r2SCAN+rVV10 predicts that K2ZrI2Br4 (C2/m, #12) has an effective mass of conduction electrons along a direction inclined 4° to the reciprocal lattice vector a* of 1.5 m_e, an electron effective mass m_e* at 4° from c of 3.2 m_e and a b-axis electron effective mass of 3.4 m_e.

r2SCAN+rVV10 gives K2AgCeCl8 (P-1, #2) a net magnetic moment μ of 0.00 μB per atom.